First-principles data

scalar-relativistic r2SCAN predicts that an isolated pair of neutral Kr atoms (lowest electronic state found, the interaction energy over the bare nuclei's repulsion) (remark: this method missed its lab check on noble gases' repulsion below 80 eV) has a Coulomb screening function at an internuclear distance of 0.3 Å of 0.133, a Coulomb screening function at an internuclear distance of 0.35 Å of 0.105, a Coulomb screening function at an internuclear distance of 0.4 Å of 0.0836, a Coulomb screening function at an internuclear distance of 0.45 Å of 0.0674, a Coulomb screening function at an internuclear distance of 0.5 Å of 0.0558 and a Coulomb screening function at an internuclear distance of 0.6 Å of 0.0369.